Task: estimate the harmonic transition-state theory on r²SCAN+rVV10//rev-vdW-DF2 result for the reaction Ni(Cp)* → Ni* + (Cp)* on Al-terminated Ni2Al3(10-11) (remark: the same calculation in rev-vdW-DF2 missed its lab check on barriers; a much lower path may exist).
Answer: log10 of the rate constant of the forward reaction in s⁻¹ at 200 °C -5.3, log10 of the rate constant of the forward reaction in s⁻¹ at 300 °C -2.4, log10 of the rate constant of the forward reaction in s⁻¹ at 400 °C -0.2 and common logarithm of the rate constant of the back reaction in s⁻¹ per site, at 300 °C and unit coverages 7.8